DFT results

Within BLYP, the (010) surface of auric oxide (Au2O3) (space group Fdd2, no. 43) (12.8 Å film) is found to have a calculated band gap of 0.27 eV.

Within PBEsol, a (110) film of LiAg2Cd (about 9 Å thick, with Pb for the outermost Cd) is found to have a calculated band gap of 0.00 eV.